First-principles data

Rh₃CoSb₄ [Pm, #6] / r²SCAN / calculated band gap: 0.00 eV
PdBi2 [Fm-3m] / r²SCAN+rVV10 / calculated band gap: 0.00 eV [experiment: PdBi2 (α, C2/m): band gap 0 eV (a metal, no gap)]
Ca5Bi3 [P63/mcm] / r²SCAN+rVV10 / calculated band gap: 0.00 eV
RuNi₂NaO₆ [R3, #146] / r²SCAN+U / calculated band gap: 0.74 eV
RbNa(O2)2 [P-1] / r²SCAN / calculated band gap: 0.47 eV
LiCoCO₇P [P2₁, #4] / r²SCAN+U / calculated band gap: 1.43 eV
Nb₇TaLi₈O₂₄ [R3, #146] / GW (G0W0 from r²SCAN) / calculated band gap: 5.40 eV
GaMnCrMo [F4̄3m, #216] / HSE / calculated band gap: 0.00 eV
AuK₂Rb₃Sb₂ [R3̄m, #166] / r²SCAN+rVV10 / calculated band gap: 1.41 eV
Re₂Cs₃OF₁₀ [I4/mmm, #139] / HSE / calculated band gap: 1.80 eV
TiCs₂I₅Br [I4mm, #107] / HSE / calculated band gap: 1.75 eV
AgTeSeO6 [P-31c] / HSE / calculated band gap: 0.00 eV
UAgCa₂S₅ [Cmc2₁, #36] / HSE / calculated band gap: 1.78 eV
triplite LiCuSO₄F / r²SCAN / calculated band gap: 1.61 eV
Ru₂TmSi₂ [I4/mmm, #139] / r²SCAN (remark: 4f levels left out) / calculated band gap: 0.00 eV
orthorhombic TaAgO₃ / GW (G0W0 from r²SCAN) / calculated band gap: 3.51 eV